{"compound": "2H-silver aluminum oxide", "system": "vanadium incorporated on the Ag sublattice, 1 in every 8 substituted", "method": "DFT (PBEsol)", "remark": "doubtful: the moment doesn't fit the electron count, so bands are partly filled on this k-mesh", "net spin moment of the cell [μB]": 3.57, "largest spin moment on one atom [μB]": 2.057}
{"compound": "chalcopyrite CuGaS2", "space_group": "I-42d", "system": "Ru substituting for Cu, 1 in 10", "method": "rMS-RPBEl", "net spin moment of the cell [μB]": 3, "largest spin moment on one atom [μB]": 1.892}
{"compound": "delafossite YCuO2", "space_group": "R-3m", "system": "Hg incorporated on the Cu sublattice, 1 in every 7 substituted", "method": "DFT (PBEsol)", "net spin moment of the cell [μB]": 0.926, "largest spin moment on one atom [μB]": 0.175}
{"compound": "Cs2CaMnF6", "space_group": "Fm-3m", "system": "neutral F monovacancy, 30-site supercell", "method": "DFT (PBEsol)", "remark": "doubtful: the moment doesn't fit the electron count, so bands are partly filled on this k-mesh", "net spin moment of the cell [μB]": 14.12, "largest spin moment on one atom [μB]": 4.362}
{"compound": "SrH12O6Cl2", "space_group": "P321", "system": "Se incorporated on the Cl sublattice, 1 in every 4 substituted", "method": "r²SCAN+D3(BJ)", "net spin moment of the cell [μB]": 1, "largest spin moment on one atom [μB]": 0.505}
{"compound": "Sn3GeSi10", "space_group": "R3m", "system": "neutral Si monovacancy (site 7 of 10), 42-site supercell", "method": "DFT (PBEsol)", "remark": "doubtful: it relaxed to a cell whose proportions differ from the given one's by over 8%", "net spin moment of the cell [μB]": 0.493, "largest spin moment on one atom [μB]": 0.080}
{"compound": "MgCdZnS3", "space_group": "Cm", "system": "neutral Cd monovacancy, 36-site supercell", "method": "r²SCAN+rVV10", "net spin moment of the cell [μB]": 2, "largest spin moment on one atom [μB]": 0.359}
{"compound": "CuAuF5", "space_group": "C2/c", "system": "O incorporated on the F sublattice (next to 1 Au), 1 in every 20 substituted", "method": "r²SCAN+rVV10", "net spin moment of the cell [μB]": 5, "largest spin moment on one atom [μB]": 0.909}
{"compound": "spinel nickel germanate", "system": "Rh incorporated on the Ni sublattice, 1 in every 8 substituted", "method": "GAM", "remark": "doubtful: the moment doesn't fit the electron count, so bands are partly filled on this k-mesh", "net spin moment of the cell [μB]": 14.28, "largest spin moment on one atom [μB]": 1.513}
{"compound": "Cs2TeCl4Br2", "space_group": "I4/mmm", "system": "neutral Cs monovacancy, 36-site supercell", "method": "vdW-DF-cx", "remark": "doubtful: the moment doesn't fit the electron count, so bands are partly filled on this k-mesh", "net spin moment of the cell [μB]": 0.648, "largest spin moment on one atom [μB]": 0.033}
{"compound": "Mg2CdZn2O5", "space_group": "Imm2", "system": "Cu incorporated on the Zn sublattice (site 1 of 2), 1 in every 10 substituted", "method": "DFT (r2SCAN)", "net spin moment of the cell [μB]": 1, "largest spin moment on one atom [μB]": 0.673}
{"compound": "Sc2I3", "space_group": "C2/m", "system": "neutral I vacancy (site 1 of 3), 30-atom cell", "method": "rVV10", "net spin moment of the cell [μB]": 1, "largest spin moment on one atom [μB]": 0.226}
{"compound": "Rb2AgCuBr4Cl2", "space_group": "I4/mmm", "system": "Te incorporated on the Cl sublattice, 1 in every 8 substituted", "method": "DFT (r2SCAN)", "remark": "doubtful", "net spin moment of the cell [μB]": 0.111, "largest spin moment on one atom [μB]": 0.023}
{"compound": "BaIrPdO6", "space_group": "P312", "system": "neutral interstitial Ba, 27-site supercell", "method": "AM05", "remark": "doubtful: the moment doesn't fit the electron count, so bands are partly filled on this k-mesh", "net spin moment of the cell [μB]": 5.776, "largest spin moment on one atom [μB]": 0.911}
{"compound": "ZnGa2SnN4", "space_group": "Pmm2", "system": "V substituting for Sn, 1 in 4", "method": "DFT (LDA)", "net spin moment of the cell [μB]": 0.969, "largest spin moment on one atom [μB]": 0.855}
{"compound": "Tl2PbZrS4", "space_group": "C2/c", "system": "neutral H interstitial, 32-atom cell", "method": "DFT (r2SCAN)", "remark": "doubtful", "net spin moment of the cell [μB]": 0.334, "largest spin moment on one atom [μB]": 0.099}
{"compound": "BaHgSnS4", "space_group": "Ama2", "system": "neutral Hg monovacancy, 28-site supercell", "method": "r²SCAN+D3(BJ)-ATM", "remark": "doubtful: the moment doesn't fit the electron count, so bands are partly filled on this k-mesh", "net spin moment of the cell [μB]": 1.896, "largest spin moment on one atom [μB]": 0.380}
{"compound": "In2GaN3", "space_group": "C222_1", "system": "neutral Ga monovacancy, 24-site supercell", "method": "r²SCAN+D3(BJ)", "net spin moment of the cell [μB]": 3, "largest spin moment on one atom [μB]": 0.585}
{"compound": "V2Si2O7", "space_group": "Fd-3m", "system": "S substituting for O (next to 4 V), 1 in 28", "method": "r²SCAN+rVV10", "net spin moment of the cell [μB]": 16, "largest spin moment on one atom [μB]": 1.577}
{"compound": "YLuF6", "space_group": "Fm-3m", "system": "neutral interstitial Y, 32-site supercell", "method": "optB86b-vdW", "net spin moment of the cell [μB]": 1, "largest spin moment on one atom [μB]": 0.343}
{"compound": "beta-gallium(II) selenide", "space_group": "P6_3/mmc", "system": "vanadium incorporated on the Ga sublattice, 1 in every 16 substituted", "method": "DFT (LDA)", "net spin moment of the cell [μB]": 2, "largest spin moment on one atom [μB]": 1.767}
{"compound": "Sr2RuFeO6", "space_group": "C2/m", "system": "neutral Fe monovacancy, 40-site supercell", "method": "r²SCAN+rVV10", "net spin moment of the cell [μB]": 24, "largest spin moment on one atom [μB]": 3.971}
{"compound": "Ba4B2N4O", "space_group": "Cmce", "system": "Ge incorporated on the B sublattice, 1 in every 8 substituted", "method": "DFT (PBEsol)", "net spin moment of the cell [μB]": 1, "largest spin moment on one atom [μB]": 0.217}
{"compound": "ordered In0.6Ga0.4N", "space_group": "R3m", "system": "neutral interstitial N, 30-site supercell", "method": "DFT (LDA)", "remark": "doubtful: the moment doesn't fit the electron count, so bands are partly filled on this k-mesh", "net spin moment of the cell [μB]": 1.125, "largest spin moment on one atom [μB]": 0.531}